{"compound": "Ba3Ti2MoO9", "space_group": "C2/m", "method": "r²SCAN+U", "heat of formation [eV atom⁻¹]": -3.2}
{"compound": "tetragonal Au1 Y2 Zn7", "space_group": "P-4m2", "method": "r2SCAN", "calculated band gap with SOC [eV]": 0.00}
{"compound": "orthorhombic In1 Mn2 O5", "space_group": "Pbam", "method": "r²SCAN+U", "n(Mn 3d) per atom summed over filled states": 4.8, "band center ε_3d − E_VBM of occupied Mn states [eV]": -3.84, "n(In 5s) per atom summed over filled states": 0.5, "band center ε_5s − E_VBM of occupied In states [eV]": -5.64, "n(In 5p) per atom summed over filled states": 0.7, "band center ε_5p − E_VBM of occupied In states [eV]": -4.23}
{"compound": "cubic Al1 Mn1 Mo1 Ru1", "space_group": "F-43m", "method": "r2SCAN", "optical reflectivity R at 450 nm [%]": 56, "optical reflectivity R at 550 nm [%]": 55, "optical reflectivity R at 633 nm [%]": 58, "optical reflectivity R at 650 nm [%]": 57}
{"compound": "SrUP2S8", "space_group": "P42/mbc", "method": "r²SCAN+rVV10", "c-axis hole effective mass [mₑ]": 5.3}
{"compound": "SrMn2S4", "space_group": "Fdd2", "method": "r2SCAN", "c-axis hole effective mass [mₑ]": 1.2, "m_h* along b [mₑ]": 1.6, "m*_h,a [mₑ]": 1.9}
{"compound": "TlCaLaCl6", "space_group": "P-31c", "method": "r²SCAN+rVV10", "V_zz(Tl) [×10²¹ V/m²]": 2.19, "asymmetry parameter η of the Tl EFG tensor": 0.00, "V_zz(Ca) [×10²¹ V/m²]": 0.26, "asymmetry parameter η of the Ca EFG tensor": 0.00, "magnitude of e²qQ/h at the Ca site [MHz]": 0.258, "maximum calcium nuclear quadrupole resonance (NQR) frequency [MHz]": 0.055}
{"compound": "rhombohedral I6 K1 Na2 Np1", "space_group": "R3", "method": "r²SCAN+rVV10", "net magnetization [μ_B/atom]": 0.4}